Calculated properties

K₂Ag₂GeS₄ (Fddd, #70), 300 K
functional: r²SCAN
lattice thermal conductivity κL: 0.62 W/mK
lattice contribution to thermal conductivity in the isotopically pure limit: 0.62 W/mK
lattice thermal conductivity at a grain size of 100 nm: 0.54 W/mK
lattice thermal diffusivity (D_lat): 0.40 mm²/s
isochoric heat capacity Cv: 1.54 MJ/(m³ K)
heat-capacity-weighted mean anharmonic linewidth relative to frequency (%): 5.9

FeCrTeO₆ (P4₂nm, #102)
functional: r²SCAN+U
lattice vibrational free energy at 50 K: 77 meV/atom
lattice vibrational free energy at 100 K: 76 meV/atom
lattice vibrational free energy at 200 K: 70 meV/atom
lattice vibrational free energy at 298 K: 58 meV/atom
lattice vibrational free energy at 600 K: -15 meV/atom
lattice vibrational free energy at 1000 K: -164 meV/atom

KSb₂(PO₄)(SO₄)₂ (P1̄, #2)
functional: r²SCAN
static dielectric constant ε0: 14.3

ScAl3N4 (Cm), holes
functional: HSE06 + spin-orbit coupling
Seebeck coefficient at 900 K and a carrier concentration of 1e+18 cm⁻³: 870 uV/K
Seebeck coefficient at 900 K and a carrier concentration of 1e+19 cm⁻³: 672 uV/K
Seebeck coefficient at 900 K and a carrier concentration of 1e+20 cm⁻³: 474 uV/K
Seebeck coefficient at 900 K and a carrier concentration of 1e+21 cm⁻³: 275 uV/K

Pb₂OF₂ (P4₂/nmc, #137)
functional: r²SCAN
ΔHf: -2.05 eV/atom

KZn4P3 (R-3m)
functional: HSE06 + spin-orbit coupling
intrinsic Seebeck coefficient at 600 K: -363 uV/K
intrinsic Seebeck coefficient at 900 K: -275 uV/K

AlB2-type HfB2 (P6/mmm)
functional: r²SCAN
centre wavenumber of the strongest Raman band: 813 cm⁻¹

K2IrH7 (C2/c)
functional: r²SCAN
calculated direct gap Eg,dir with spin-orbit coupling included: 4.14 eV